Compound, Space group, Case, Theory, Remark, Result
reaction Zr(N(CH3)2)* → Zr* + N(CH3)2* on Al-terminated D023-ZrAl3(110), -, -, harmonic transition-state theory on optB88-vdW//rev-vdW-DF2, "the same calculation in rev-vdW-DF2 missed its lab check on barriers; the barrier may be too low, as DFT didn't follow the whole path; an earlier saddle may be higher", "log10(kf/s⁻¹) at 200 °C 2.0; log10(kf/s⁻¹) at 300 °C 3.7; log10(kf/s⁻¹) at 400 °C 4.9; log10 of the reverse rate constant in s⁻¹ at 300 °C, per site at unit coverages 5.1"
amorphous In-Zn mixed oxide with a molar In-to-Zn ratio of 1:5, -, "Zn atom (bonded to 4 O; 2.40 Å from the defect) at interstitial H (charge -1; as a hydroxyl; nearest metals Zn at 2.4 Å, Zn at 2.4 Å, Zn at 2.5 Å, Zn at 2.6 Å and Zn at 2.6 Å)", LAK on r²SCAN geometries, "such values missed their lab check; a learned potential made the glass; it may ionize in a larger cell; metals trap two of the electrons, and in HSE06 such forms are almost never as stable as charge +1; includes a lasting rearrangement of the glass", zinc-67 quadrupolar coupling C_Q 13.3 MHz
"SiO2 α-quartz (0001) with 9.7 geminal Si–OH per nm², following replacement of 9.7 OH per nm² with Cl", -, "one impact of a neutral 50 eV Ar atom, normal incidence at 0 K, aimed 0.1 Å off the highest Si, the path missing an Cl 1.5 Å above the top by 1.31 Å and a top-level Si by 0.10 Å, z measured downward from the host's highest atom, negative above it", r²SCAN molecular dynamics, "one trajectory, not a mean", total kinetic energy of the slab atoms after 0.8 fs 0.00 eV; total kinetic energy of the slab atoms after 5 fs 0.00 eV; total kinetic energy of the slab atoms after 9.2 fs 0.01 eV; total kinetic energy of the slab atoms after 13.4 fs 0.20 eV; total kinetic energy of the slab atoms after 17.8 fs 2.39 eV; total kinetic energy of the slab atoms after 23.7 fs 10.43 eV
bare Ir(111), -, "band of the C-H stretch of CH3 bonded to C (the higher in wavenumber of 2 such; one mode per cell) at the reacting site after the step Pt(MeCp)Me3 → Pt(MeCp)Me2* + Me*, 1.0 nm² cell", r²SCAN+rVV10, "such values missed their lab check in r2SCAN+rVV10; other bonds also changed, which the equation doesn't show; the product may have lower forms", harmonic vibrational wavenumber ν̃ 3042 cm-1; 0→1 transition wavenumber (Morse oscillator estimate) 2913 cm-1; harmonic wavenumber after deuteration (H → D) 2221 cm-1
La_Al defect near the interface between amorphous Al2O3 and the amorphous InGaZnO4 beneath it, -, "0.7 Å deep in the a-InGaZnO4 layer measured from interface 2, bonded to 4 O", HSE06 hybrid DFT, one site in one model, "M_tot (spin) for charge state 0 0.00 Bohr magnetons; shortest bond length of the La atom, to O, charge state 0 2.227 Å; q_IAO(La), charge state 0 1.26 e"
α-alumina, R-3c, "complex formed by a gallium-for-aluminum substitution and a gallium-for-aluminum substitution (Ga_{Al}–Ga_{Al}), charge +1, spin 1/2, about C1 symmetry, nucleus: Al with 6 O at 1.85 to 1.97 Å, 3.31 Å from the atom with the most spin", r²SCAN on HSE06 geometries, "the sign means little, as η is near 1", quadrupole coupling constant CQ(²⁷Al) 1.83 MHz
polar orthorhombic (Pca21) Hf0.5Zr0.5O2 with N on 3.12% of the anion sites and compensating vacancies on 1.56% of the O sites, -, "(111) film at +2% biaxial strain, one quasi-random Hf16Zr16O61N2 cell, single domain, axis 1 the long one and 3 along the polarization as counted from fluorite", r2SCAN meta-GGA, not checked against measurements, "d33,f along the film normal -0.78 pm/V"
"silicon-doped Hf0.25Zr0.75O2 in the polar Pca2_1 phase, Si on 6.25% of cation sites", -, "fully relaxed Zr23Hf7Si2O64 supercell, one special quasi-random structure", DFT (PBEsol), not checked against measurements; a more distorted form of the stress-free polar phase is lower, ⟨ε∞⟩ 5.31
wurtzite Ga0.67Sc0.33N(0001) capacitor with short-circuited Ir(111) electrodes, -, "8 cation monolayers, minority cation in zigzag chains, fcc Ir lattice-matched to the film, abrupt monodomain model, interface on the head side of the polarization", r²SCAN+rVV10, not checked against measurements, "interfacial separation (outermost film cations to first electrode plane) 2.47 Å; electrode rumpling (first atomic layer) 0.12 Å; net charge of the nearer electrode half by Bader partitioning, normalised to interface area -3.24 e/nm²; mean Bader charge on the outermost nitrogen atoms of the film -1.63 e; maximum height of the film's N atoms above its outermost cation plane -0.56 Å"
amorphous Ga-Zn mixed oxide with a molar Ga-to-Zn ratio of 5:1, -, "H atom (of a hydroxyl; nearest O at 1.007 and 1.55 Å; its O has Ga at 1.91 Å (which has 5 O), Ga at 1.95 Å (3 O)) at interstitial H (charge -1; as a hydroxyl; nearest metals Ga at 2.4 Å, Ga at 2.5 Å, Ga at 2.6 Å, Ga at 2.6 Å and Ga at 2.9 Å)", r2SCAN meta-GGA, "such values missed their lab check, which had only other elements; a learned potential made the glass; metals trap two of the electrons; includes a lasting rearrangement of the glass", nuclear quadrupole coupling constant C_Q of ²H 0.173 MHz; η (EFG) 0.19
"Sn-doped GaN (P63mc, 2.78% of N sites substituted, 1.2×10²¹ cm⁻³)", -, "periodically repeated neutral dopants, lattice constants fixed at the undoped r2SCAN values, no SOC", r2SCAN meta-GGA, not checked against measurements, calculated mean energy of the lowest minority-spin Sn p level in the gap (above the valence band edge) 1.38 eV; calculated bottom of the lowest minority-spin Sn p level in the gap (above the valence band edge) 1.27 eV; calculated top of the lowest minority-spin Sn p level in the gap (above the valence band edge) 1.52 eV; filling of the lowest minority-spin Sn p level in the gap 100 %; share on Sn of the lowest minority-spin Sn p level in the gap 34 %
two-layer slab of CdI2-type ZnI2 stacked parallel as AbC BcA, -, "stacking listed bottom to top, anions in uppercase", r²SCAN+rVV10, "rough, as the fitted sliding curve is poor", interlayer shear frequency ωS in the rigid-layer model 11.3 cm-1
bare Mo(110) surface, -, "band of the antisymmetric deformation of CH3 bonded to C (8 modes per cell) at the reacting site after the step SiH3(NiPr2) → SiH3* + NiPr2*, supercell cross-section 1.1 nm²", r²SCAN+rVV10, such values missed their lab check in r2SCAN+rVV10; the product may have lower forms, harmonic wavenumber of the lowest mode in the band 1438 cm-1; ν̃_harm of the band's highest-wavenumber component 1493 cm-1
amorphous SiO2 on an amorphous InGaZnO4 substrate (structural model 2), -, added F atom (bonded to 1 Ga at 1.85 Å; 4.0 Å into the amorphous InGaZnO4 from the interface) at an O vacancy with added F (charge +1; 4.0 Å into the amorphous InGaZnO4 from the interface) in a stack, PBEsol ΔSCF on HSE06 geometries, atoms' shifts narrowly missed their lab check; one small model of the interface; includes a wider rearrangement of the stack; atoms move off their sites, "F 1s peak position (binding energy, amorphous InGaZnO4 VBM at zero, calibrated to one experimental peak) 683.27 eV"
a free-standing (001) film of 6 cation layers cut from polar orthorhombic (Pca21) ZrO2, -, "polar axis c, with 2 H2O taken up on each face per 27 Å² cell, faces named by its polarization as cut", r²SCAN on r²SCAN+rVV10 geometries, "the same calculation in r2SCAN+rVV10 missed its lab check; the film left that phase as it relaxed, and what it became depends on the search; rough, as the bare film leaves this phase", [E(slab + n H2O) − E(bare slab) − n E(H2O)]/n -1.357 eV
rearranged form of amorphous Si3N4 with NH2 and NH, -, "one impact of a neutral 25 eV H atom, incident along the normal, aimed at a point 0.1 Å from the highest Si atom, on a line that passes 0.60 Å from H 0.7 Å above the top and 0.66 Å from N at the top, slab at 0 K, at the moment of the greatest force on the projectile", r²SCAN molecular dynamics, "one trajectory, not a mean; a learned potential made the glass", force felt by the impacting particle 74.7 eV/Å; distance between the projectile and the nearest Si atom 0.77 Å; vertical distance of the projectile below the host's top atom (negative above it) 2.12 Å; kinetic energy (KE) of the impinging particle 3.79 eV
zinc telluride, -, "silver at an interstitial site (Ag_{i}), using elemental reference phases for the atomic chemical potentials", rev-vdW-DF2 with HSE06 band edges, a lower state may be missing; not checked against measurements, E_form (EF at midgap) 1.49 eV; equilibrium charge state for a mid-gap Fermi level 1 e
reaction chd* → cyclo[CH2CHCHCHCHCH]* + H* on Rh(111) precovered with 1.3 hfac per nm², -, "1.57 nm² cell, chd: 1,3-cyclohexadiene, hfac: hexafluoroacetylacetonate", r²SCAN+rVV10//rev-vdW-DF2, the same calculation in rev-vdW-DF2 missed its lab check on clean surfaces' barriers; any barrier to entering the layer is left out; the slab's lower magnetic state isn't used, ETS − E(gas-phase reactant) -2.81 eV
glassy GeSe, -, "reaction Ge-Ge + H2O → Ge-OH + H-Ge of one molecule with one Ge-Ge bond, a 2.59-Å bond chosen so that both the transition state and the product are low in energy, with 2 Se and 1 Ge on the attacked Ge and 3 Se and 1 Ge on the leaving Ge at 107°, 116° and 122° to the bond", r²SCAN+rVV10, this method missed its lab check on reaction energies; a learned potential made the glass, Gibbs free energy of reaction at 25 °C with each gas at 1 bar 0.51 eV; Gibbs free energy of reaction at 400 °C with each gas at 1 bar 1.07 eV; Gibbs free energy of reaction at 900 °C with each gas at 1 bar 1.75 eV
bixbyite indium oxide, Ia-3, "complex formed by a molybdenum-for-indium substitution and fluorine at an interstitial site (Mo_{In}–F_{i}), charge 0, spin 1, on the In site with 6 O at a mean 2.19 Å, about C1 symmetry, nucleus: In with 6 O at 2.13 to 2.23 Å, 3.4 Å from the atom with the most spin", PBEsol on HSE06 geometries, -, CQ(¹¹⁵In) 115 MHz; ∫(ρ↑ − ρ↓) dV over the atom's Voronoi cell 0.009 electrons
oxygen vacancy with 2 added hydrogen atoms near the interface of SiO2 deposited on 4H-SiC(11-20), -, at a depth of 0.6 Å in amorphous SiO2 from interface 1, r2SCAN meta-GGA, one site in one model; one charge is only metastable; the same calculation in HSE06 missed its lab check, "ε(-1/-2) − E_VBM, 4H-SiC 2.97 eV"
"rearranged form of hydroxylated hexagonal La2O3(0001), with OH, after adsorbing 3.3 HCl per nm²", -, "removal of one surface atom as LaCl3(g), 1.20 nm² cell", RPBE//r²SCAN+rVV10, "not checked against measurements; a rebuilt layer, which a real surface needn't reach; an upper bound", "energy cost of removal at the easiest site found, with any ligands abstracted from the surface 3.79 eV"
indium phosphide, -, "sodium-for-indium substitution (Na_{In}), overall spin moment 0 μB when the defect charge is 0, 1 μB when it is -1", r2SCAN meta-GGA, the spin is unsure; one charge would lose its carrier to a band, "mass-weighted structural difference ΔQ = (Σ mi ΔR_i²)^½ between charge states 0 and -1 11.54 amu^½ Å; max. atomic displacement, 0/-1 0.99 Å"
amorphous Ga-Zn mixed oxide with a molar Ga-to-Zn ratio of 1:2, -, "O atom (bonded to 1 Ga and 3 Zn at 1.87 to 2.19 Å), undefected host, quenched structure no. 3", LAK on r²SCAN geometries, "such values missed their lab check; a learned potential made the glass; the sign means little, as η is near 1", oxygen-17 quadrupolar coupling C_Q 2.93 MHz